[r2SCAN+rVV10] Bi5 La8 Sb1 (space group I-4, no. 82): net magnetization = 0.34 μB/atom
[r²SCAN] Ag1 N1 Ni1 Sr2 (space group P4/mmm, no. 123): theoretical energy band gap = 0.00 eV
[r²SCAN] Ga2 In1 Y5 (space group I4/mcm, no. 140): average QTAIM charge of Y = 1.39 e, average QTAIM charge of In = -2.68 e, average QTAIM charge of Ga = -2.13 e
[r²SCAN] double perovskite Gd2MgTiO6: DOS effective mass m_d* of the conduction band = 5.7 m_0, effective density of states in the conduction band at 300 K = 3.4e+20 cm⁻³, splitting between the lowest CB and the next like-spin CB = 0.01 eV, effective mass of holes = 3.3 m_0, hole density-of-states effective mass = 3.8 m_0, VB effective density of states at 300 K = 1.8e+20 cm⁻³
[r2SCAN+rVV10] Tl3La3HfS8 (space group R-3m): average electron effective mass = 0.72 m_0
[r²SCAN] Mn2 Ta1 V1 (space group P4/mmm, no. 123): average QTAIM charge of Ta = 0.69 e, average QTAIM charge of V = 0.83 e, average QTAIM charge of Mn = -0.76 e
[r2SCAN+rVV10] Cs1 Np2 Rb3 S6 (space group C2/m, no. 12): average QTAIM charge of Cs = 0.76 e, average QTAIM charge of Rb = 0.81 e, average QTAIM charge of Np = 2.05 e, average QTAIM charge of S = -1.21 e
[r²SCAN] cobalt carbodiimide (CoCN2) (space group P6_3/mmc, no. 194): ab-plane hole mass = 4.0 m_0, hole effective mass along [001] = 1.0 m_0
[r²SCAN] La1 Si2 Zn3 (space group C2/m, no. 12): principal component of the electric field gradient at the lanthanum site = 3.64 ×10²¹ V/m², asymmetry parameter of the electric field gradient at La = 0.79, La quadrupolar coupling magnitude = 18.1 MHz, highest nuclear quadrupole resonance frequency of lanthanum = 3.63 MHz
[r2SCAN+rVV10] C13H12N4O (space group P-1, no. 2): Bader volume averaged over C sites = 9.7 Å³, Bader volume averaged over H sites = 6.3 Å³, Bader volume averaged over O sites = 17.9 Å³, Bader volume averaged over N sites = 14.3 Å³
[r²SCAN] Ga6 La2 Ni1 (space group Fm-3m, no. 225): E_form = -0.61 eV per atom
[r²SCAN] Nb1 Sb2 Si2 Ta1 (space group P4mm, no. 99): DOS at E_F = 0.17 per eV per atom